{"formula": "4H-silicon carbide", "case": "interstitial lanthanum diffusion, path: the lowest for long-range travel within one plane, charge +3", "xc": "DFT (PBEsol)", "remark": "not checked against measurements", "Em [eV]": 2.37, "migration volume (positive if pressure raises the barrier) [Å^3]": -2.1, "biaxial strain sensitivity of the activation energy for migration, (001) plane, tension positive [meV/%]": 17, "minimum strain derivative of the migration barrier over orientations, uniaxial stress along [100] (tensile strain positive) [meV/%]": -89, "maximum strain derivative of the migration barrier over orientations, uniaxial stress along [100] (tensile strain positive) [meV/%]": 197}
{"formula": "diamond cubic silicon", "case": "interstitial tantalum diffusion, path: the lowest for long-range travel, charge +1", "xc": "r2SCAN meta-GGA", "Em [eV]": 2.33}
{"formula": "diffusion of the Rh vacancy in bulk RhAl", "xc": "DFT (PBEsol)", "remark": "the same calculation in r2SCAN missed its lab check", "migration energy barrier [eV]": 3.57}
{"formula": "ferroelectric orthorhombic hafnium dioxide", "case": "interstitial lithium diffusion, path: the lowest for long-range travel along one line, charge +1", "xc": "HSE06 hybrid DFT", "remark": "not checked against measurements", "Em [eV]": 1.17, "migration volume (positive if pressure raises the barrier) [Å^3]": 0.1, "biaxial strain sensitivity of the activation energy for migration, (001) plane, tension positive [meV/%]": 0, "dE_m/dε (uniaxial stress ∥ [100], tensile ε > 0) [meV/%]": -5}
{"formula": "pentatitanium trisilicide", "sg": "P63/mcm, hexagonal", "case": "vacancy-mediated gold diffusion, on the Ti sublattice, in a pair with one Ti vacancy", "xc": "optB86b-vdW on r2SCAN geometries", "remark": "not checked against measurements; activation energies built on it missed their lab check", "diffusion barrier along [001] [eV]": 2.64, "upper bound on the migration barrier for three-dimensional diffusion [eV]": 3.15, "highest saddle-point energy for solute jumps, relative to the most stable solute–vacancy pair [eV]": 1.14}
{"formula": "diffusion of the Al self-interstitial along the coincidence interface of Al3Sc(111) with Ti-terminated TiN(111)", "case": "matched at 1:4 surface cells, rotated by 0°, TiN strained by -3.4% and -3.4%", "xc": "RPBE", "remark": "the same calculation in r2SCAN missed its lab check; an idealized interface", "migration energy barrier in the [10-1] direction [eV]": 0.08, "migration energy barrier in the [-12-1] direction [eV]": 0.08, "migration barrier along the easiest direction, referenced to bulk [eV]": 0.03, "migration barrier in the easiest direction minus the bulk's, plus the segregation energy [eV]": -0.55}
{"formula": "self-adsorbed W atom on the (321) plane of body-centred cubic W", "case": "unreconstructed surface", "xc": "DFT (PBEsol)", "remark": "the same calculation in r2SCAN missed its lab check; a lower path may exist", "migration energy Em for motion across [-111] [eV]": 2.29, "sum of the formation and migration energies for diffusion across [-111] [eV]": 3.09}
{"formula": "diffusion of the Ni self-interstitial in bulk Pnma NiSi", "xc": "r2SCAN+rVV10", "remark": "the same calculation in r2SCAN missed its lab check; a path might leave an antisite behind", "migration energy barrier [eV]": 2.08}
{"formula": "the Al vacancy on Al/Zr-terminated L12 Al3Zr(111)", "case": "ideal cut", "xc": "DFT (PBEsol)", "remark": "the same calculation in r2SCAN missed its lab check on pure metals' adatoms", "activation energy for migration [eV]": 1.13, "E_f + Em, stoichiometric, 300 °C [eV]": 2.91}
{"formula": "the Al vacancy on Al/Ni-terminated CsCl-type NiAl(211)", "case": "ideal cut", "xc": "r2SCAN meta-GGA", "remark": "this method missed its lab check on pure metals' adatoms; a lower path may exist", "migration energy Em for motion across [01-1] [eV]": 1.86, "Q⊥ (E_f + Em) for diffusion perpendicular to [01-1], stoichiometric crystal at 300 °C [eV]": 2.53}
{"formula": "beta-silicon nitride", "sg": "P63/m, hexagonal", "case": "vacancy-mediated sulfur diffusion on the nitrogen sublattice, path: the lowest for long-range travel, charge +2", "xc": "HSE06 hybrid DFT", "remark": "not checked against measurements", "Em [eV]": 5.23}
{"formula": "alpha-Al2O3", "sg": "R-3c", "case": "C migration by the vacancy mechanism, path: the lowest for long-range travel, on O's site, paired with a vacancy of O, charge -2", "xc": "r2SCAN meta-GGA", "remark": "not checked against measurements", "Em [eV]": 4.81}
{"formula": "hexagonal close-packed ruthenium metal", "case": "interstitial boron diffusion, path: the lowest for long-range travel along one line", "xc": "r2SCAN meta-GGA", "Em [eV]": 1.76}
{"formula": "IrSi", "sg": "Pnma", "case": "interstitial Si", "xc": "DFT (PBEsol)", "remark": "the same calculation in r2SCAN missed its lab check on diffusion in compounds; the perfect crystal would probably distort at 0 K; the crystal distorts easily, so it may depend on the cell", "Em along b [eV]": 0.51, "migration energy along the c axis [eV]": 0.51}
{"formula": "Ti2N", "sg": "P42/mnm", "case": "Li migration by the interstitial mechanism", "xc": "PBEsol on r2SCAN geometries", "remark": "not checked against measurements; too small to resolve in some methods", "diffusion barrier along [001] [eV]": 0.02, "migration energy for three-dimensional diffusion [eV]": 1.19}
{"formula": "hcp titanium", "case": "vacancy-mediated gold diffusion on the titanium sublattice, path: the lowest for long-range travel within one plane", "xc": "RPBE", "Em [eV]": 0.77}
{"formula": "vanadium aluminum carbide", "sg": "P63/mmc, hexagonal", "case": "vacancy-mediated cobalt diffusion, on the Al sublattice, in a pair with one Al vacancy", "xc": "PBEsol on r2SCAN geometries", "remark": "not checked against measurements; activation energies built on it missed their lab check", "activation energy for migration within the (001) plane [eV]": 0.88, "highest saddle-point energy for solute jumps, relative to the most stable solute–vacancy pair [eV]": 0.88}
{"formula": "tantalum hemicarbide", "sg": "P-3m1, trigonal", "case": "interstitial silver diffusion", "xc": "optB86b-vdW on r2SCAN geometries", "remark": "not checked against measurements; a lower, disordered structure isn't counted", "activation energy for migration within the (001) plane [eV]": 2.72, "upper bound on the migration barrier for three-dimensional diffusion [eV]": 3.16, "transition-state solution energy of Ag, highest saddle, vs. elemental bulk Ag [eV]": 10.79}
{"formula": "molybdenum monocarbide", "sg": "P-6m2, hexagonal", "case": "vacancy-mediated ruthenium diffusion, on the C sublattice, in a pair with one C vacancy", "xc": "optB86b-vdW on r2SCAN geometries", "remark": "not checked against measurements; an upper bound; activation energies built on it missed their lab check", "activation energy for migration within the (001) plane [eV]": 3.01, "upper bound on the migration barrier for three-dimensional diffusion [eV]": 4.49, "highest saddle-point energy for solute jumps, relative to the most stable solute–vacancy pair [eV]": 1.10}
{"formula": "diffusion of the Co vacancy along the Σ5 (310)[001] symmetric tilt grain boundary in fluorite CoSi2", "xc": "RPBE", "remark": "not checked against measurements", "migration energy barrier in the [001] direction [eV]": 2.43, "migration energy barrier in the [1-30] direction [eV]": 3.12, "migration barrier along the easiest direction, referenced to bulk [eV]": 0.11, "migration barrier in the easiest direction minus the bulk's, plus the segregation energy [eV]": -0.96}
{"formula": "ditantalum nitride", "sg": "P-31m, trigonal", "case": "interstitial silver diffusion", "xc": "RPBE on r2SCAN geometries", "remark": "not checked against measurements", "activation energy for migration within the (001) plane [eV]": 1.21, "migration energy for three-dimensional diffusion [eV]": 2.74, "transition-state solution energy of Ag, highest saddle, vs. elemental bulk Ag [eV]": 8.93}
{"formula": "Cu_ad on Al/Cu-terminated C2/m-CuAl(001)", "case": "lowest-energy termination of the ideal cut, indices refer to the β = 125° cell", "xc": "DFT (PBEsol)", "remark": "the same calculation in r2SCAN missed its lab check on pure metals' adatoms", "activation energy for migration along [0-10] [eV]": 0.78, "Q∥ (E_f + Em) for diffusion parallel to [0-10], stoichiometric crystal at 300 °C [eV]": 1.66, "saddle-point energy for migration along [0-10] relative to the path's lowest metastable state [eV]": 0.54, "migration energy Em for motion across [0-10] [eV]": 1.25, "Q⊥ (E_f + Em) for diffusion perpendicular to [0-10], stoichiometric crystal at 300 °C [eV]": 2.13, "ΔE_mig (⊥ [0-10], relative to lowest metastable state on path) [eV]": 1.01}
{"formula": "diffusion of the Si vacancy in bulk C11b WSi2", "xc": "r2SCAN meta-GGA", "remark": "not checked against measurements", "migration energy barrier [eV]": 0.68}
{"formula": "diffusion of the Mo self-interstitial along the coincidence interface of tetragonal MoSi2(110) with N-terminated WC-type TaN(0001)", "case": "4:9 coincidence cell, rotation angle 0.1°, TaN strained by 2.8% and 2.5%", "xc": "DFT (PBEsol)", "remark": "the same calculation in r2SCAN missed its lab check; an idealized interface; not relaxed in its magnetic state", "migration energy barrier in the [-111] direction [eV]": 2.43, "Ea for in-plane migration perpendicular to [-111] [eV]": 2.43, "migration barrier along the easiest direction, referenced to bulk [eV]": 1.20, "migration barrier in the easiest direction minus the bulk's, plus the segregation energy [eV]": -7.57}